A neutral N interstitial in Na3BN2 (P21/c) (24-atom cell, from the pure elements) was studied in GGA-PBEsol, where its E_f equals 2.28 eV.

the (11-20) AuPd surface (R-3m) (7.0 Å thick film) was studied in rSCAN (remark: doubtful: it includes the strain energy of another functional's geometry), where its specific surface energy equals 1.39 J/m^2.

Within GGA-PBEsol, ZnCdTe2 (I-42d) is found to have a ΔHf of -0.38 eV/atom.

the (010) ScBaGeSi surface (Amm2) (4.3 Å thick film) was studied in MACE-MPA-0 (machine-learned potential), where its specific surface energy equals 0.95 J/m^2.

Within GGA-PBE, Bi substituting for Pb in a sheet of PbFI (under +1.5% of biaxial strain in its plane, 1 in 8) (remark: doubtful) is found to have an E_vac − E_CBM of 4.46 eV.

Sb substituting for Sn in SnSi3Ge4 (P-43m) (1 in 4) was studied in GGA-PBEsol, where its substitution energy equals 0.56 eV.

Within PBE+D3, Ge at the P position (4-fold site) in AlB2P2As (Cm) (+3% biaxial strain in the (10-10) plane (indexed on the ordered cell), 1 in 8) is found to have an average DOS within approximately ±0.4 eV of the Fermi level of 0.181 states/eV per atom.

Within DFT-LDA, the (111) cuprite-type silver(I) oxide surface (8.1 Å thick film) is found to have an ionization potential (IP) of 5.53 eV.

Within GGA-PBEsol, a neutral vacancy on the Bi sublattice in BiNa3O4 (P2/c) (32-atom cell, chemical potentials of the pure elements) is found to have an E_f of 10.44 eV.

Within GGA-PBEsol, a neutral Cr vacancy (site 1 of 2) in MoCr3B4 (Amm2) (24-atom cell, from the pure elements) is found to have an E_f of 2.58 eV.

Within GGA-PBE, the (001) TiHf2N3 surface (Immm) (18.9 Å thick film) is found to have a specific surface energy of 2.75 J/m^2.

Within SevenNet-0 (machine-learned potential), the (110) surface of CoRuAl2 (P4/mmm) (10.3 Å film) is found to have a specific surface energy of 2.36 J/m^2.